Computed values

r2SCAN+U run on Ca3Mn2O6 (I4/mmm) finished: electron occupation of the 3d subshell per manganese atom = 5.0, occupied Mn 3d band center relative to the valence band maximum = -3.93 eV, electron occupation of the 2p subshell per oxygen atom = 5.2, occupied O 2p band center relative to the valence band maximum = -3.09 eV
r2SCAN run on Nb2Ni12P7 (P-6) finished: electron occupation of the 4d subshell per niobium atom = 4.5, Nb 4d-band center vs. E_F (occupied states) = -3.04 eV, electron occupation of the 3d subshell per nickel atom = 8.8, Ni 3d-band center vs. E_F (occupied states) = -2.69 eV, electron occupation of the 3p subshell per phosphorus atom = 3.8, P 3p-band center vs. E_F (occupied states) = -5.95 eV
r2SCAN run on hafnium titanium telluride (HfTi2Te) (Pnma) finished: electron occupation of the 5p subshell per tellurium atom = 4.3, Te 5p-band center vs. E_F (occupied states) = -5.52 eV
r2SCAN+rVV10 run on Sn4OSe3 (Pmn21) finished: electron occupation of the 5s subshell per tin atom = 1.7, occupied Sn 5s band center relative to the valence band maximum = -6.05 eV, electron occupation of the 5p subshell per tin atom = 1.5, occupied Sn 5p band center relative to the valence band maximum = -3.36 eV, electron occupation of the 2p subshell per oxygen atom = 5.0, occupied O 2p band center relative to the valence band maximum = -4.49 eV
r2SCAN run on magnesium zinc fluoride (Mg2ZnF6) (P-3m1) finished: electron occupation of the 3d subshell per zinc atom = 10, occupied Zn 3d band center relative to the valence band maximum = -2.49 eV, electron occupation of the 2p subshell per fluorine atom = 5.8, occupied F 2p band center relative to the valence band maximum = -2.16 eV
r2SCAN run on Sc-Mg-Zr compound Sc2MgZr3 (Cmcm) finished: electron occupation of the 3d subshell per scandium atom = 1.8, Sc 3d-band center vs. E_F (occupied states) = -1.05 eV, electron occupation of the 4d subshell per zirconium atom = 3.2, Zr 4d-band center vs. E_F (occupied states) = -1.25 eV
r2SCAN+rVV10 run on RbK2SbBr8 (P-1) finished: electron occupation of the 4p subshell per rubidium atom = 6.0, occupied Rb 4p band center relative to the valence band maximum = -9.83 eV, electron occupation of the 3p subshell per potassium atom = 6.0, occupied K 3p band center relative to the valence band maximum = -12.39 eV, electron occupation of the 5s subshell per antimony atom = 1.5, occupied Sb 5s band center relative to the valence band maximum = -9.83 eV
r2SCAN run on Rh4SnSb (Cmcm) finished: electron occupation of the 5s subshell per antimony atom = 1.5, Sb 5s-band center vs. E_F (occupied states) = -10.75 eV, electron occupation of the 5p subshell per antimony atom = 3.1, Sb 5p-band center vs. E_F (occupied states) = -4.90 eV
r2SCAN run on nickel gallium silicide (Ni14GaSi) (P4/mmm) finished: electron occupation of the 3d subshell per nickel atom = 8.8, Ni 3d-band center vs. E_F (occupied states) = -2.30 eV, electron occupation of the 4s subshell per gallium atom = 1.3, Ga 4s-band center vs. E_F (occupied states) = -7.89 eV, electron occupation of the 4p subshell per gallium atom = 2.6, Ga 4p-band center vs. E_F (occupied states) = -4.58 eV
r2SCAN+rVV10 run on C20H22CuO4 (P-1) finished: electron occupation of the 2p subshell per oxygen atom = 4.7, occupied O 2p band center relative to the valence band maximum = -4.13 eV
r2SCAN run on Fe-Au compound FeAu2 (I4/mmm) finished: electron occupation of the 3d subshell per iron atom = 6.6, Fe 3d-band center vs. E_F (occupied states) = -3.30 eV, electron occupation of the 5d subshell per gold atom = 9.7, Au 5d-band center vs. E_F (occupied states) = -4.77 eV
r2SCAN+rVV10 run on C14H14N2O2S (P-1) finished: electron occupation of the 2p subshell per nitrogen atom = 3.4, occupied N 2p band center relative to the valence band maximum = -5.49 eV, electron occupation of the 3p subshell per sulfur atom = 3.7, occupied S 3p band center relative to the valence band maximum = -3.60 eV